DFT results

At the r2SCAN+rVV10 level, ZnLaSi (P-6m2) (+2% isotropic strain within the (0001) plane) shows a volume of 23.0 Å³ per atom.

At the DFT (r2SCAN) level, GaAlIn2Se4 (C2) shows a volume of 27.2 Å³ per atom.

According to DFT (PBEsol), AlP (P4_2/mnm) (+0.5% isotropic strain within the (100) plane) has a volume of 21.5 Å³ per atom.

According to DFT (r2SCAN), Ga5P2As2Sb (I-4m2) has a transverse speed of sound in a polycrystal of 3.085 km/s and an elastic Debye temperature of 358.9 K.

According to DFT (r2SCAN), Mg2SiGeP4 (I-4) (remark: doubtful) has a mean electron effective mass of 0.38 electron masses.

At the DFT (r2SCAN) level, MgCdSi2P4 (I-4) shows a volume of 21.0 Å³ per atom.

According to optB86b-vdW, SnTlRh2Ca (I4mm) (at 5 gigapascals) has a density of states within about 0.2 eV of the Fermi level of 0.422 states/eV per atom.

At the DFT (PBEsol) level, Hg2CuBS4 (I-4) shows a bulk modulus of 84 GPa.